Computed values

## fluorine-covered α-cristobalite SiO2(101) at 4.9 F atoms/nm², etch step (*O)SiF3 + HF(g) + H2O(g) → *OH + H2O(g) + SiF4(g) (HF breaking the last Si-O back bond, with H2O as the proton's relay; once the site has reacted with 2 HF), lateral cell size: 1.63 nm²
rev-vdW-DF2//r²SCAN+rVV10 results
remark: r2SCAN+rVV10 missed its lab check on barriers; a higher saddle may lie on the way; the saddle covers only a later part of the step
energy barrier from the adsorbed reactants to the transition state: 0.73 eV
ΔE‡ measured from the separated reactants: -0.34 eV
largest forward energy span between any two states of the reaction profile, including desorption: 0.90 eV